Computed values

With r²SCAN, we obtain for β-Ga2O3 ((001) biaxial strain, ε = -2%) an E(ε) − E(0) of 9.199 meV atom⁻¹ and an avg. in-plane stress (+ = tension) of -6.950 GPa. Calculations on ZrPd2O6 (zirconium palladium oxide) in #162 (+0.5% uniaxial deformation along [1-100]) with GGA-PBEsol yield an E(ε) − E(0) of 0.180 meV atom⁻¹ and a longitudinal stress in uniaxial tension (+) or compression (−) of 1.036 GPa. Calculations on In2Ga2AsSb3 in Pmm2 (-2% biaxial strain in the (100) plane) with rev-vdW-DF2 yield an E(ε) − E(0) of 6.081 meV atom⁻¹ and an avg. in-plane stress (+ = tension) of -1.667 GPa. With r2SCAN+D3(BJ), we obtain for Ga4Te3Se in P3m1 (+0.75% shear strain between [0001] and [11-20]) an E(ε) − E(0) of 0.043 meV atom⁻¹ and a τ_shear of 0.063 GPa. Calculations on RaMgPH in #156 ((0001) biaxial strain, ε = -0.5%) with r²SCAN yield an E(ε) − E(0) of 0.407 meV atom⁻¹ and an avg. in-plane stress (+ = tension) of -0.576 GPa. With GFN1-xTB (tight binding), we obtain for B3 AlAs (under uniaxial strain of +3% in the [110] direction, other dimensions fixed) an E(ε) − E(0) of 6.299 meV atom⁻¹ and a longitudinal stress in uniaxial tension (+) or compression (−) of 3.007 GPa. With r²SCAN, we obtain for LiH (lithium hydride) in #160 ((0001) biaxial strain, ε = -3%) an E(ε) − E(0) of 5.403 meV atom⁻¹ and an avg. in-plane stress (+ = tension) of -3.758 GPa. Calculations on AlGa2NAs2 in #44 (+1.5% uniaxial deformation along [100]) with r2SCAN+D3(BJ)-ATM yield an E(ε) − E(0) of 2.132 meV atom⁻¹ and a longitudinal stress in uniaxial tension (+) or compression (−) of 2.529 GPa.